DFT results

hexagonal Be₂K₂AsP (P6̄m2), (112̄0) facet, film thickness 3.8 Å by HSE06@PBE -> electron affinity 1.6 eV
Ge₄H, 2D sheet by r2SCAN -> electron affinity 4.3 eV
α-quartz SiO₂ (P3₂21), (0001) facet, film thickness 7.3 Å by HSE06@PBE -> electron affinity 4.3 eV [experiment: SiO2 (amorphous): electron affinity = 0.9 eV (298 K)]
GaAlNP (P3m1), (11-20) surface, 8.7 Å film by optB86b-vdW -> electron affinity 4.4 eV
α-NaFeO2-type BiKS₂, (112̄0) facet, film thickness 10.2 Å by PBE0@PBE -> electron affinity 2.6 eV
rock-salt ScN (Fm-3m), (110) surface, 9.6 Å film by BLYP -> electron affinity 2.6 eV
Ga3As2Sb (I-4m2), (100) surface, 10.3 Å film by PBEsol -> electron affinity 4.2 eV
monoclinic Sc₂O₃ (C2/m), (100) facet, film thickness 11.3 Å by PW91 -> electron affinity 2.8 eV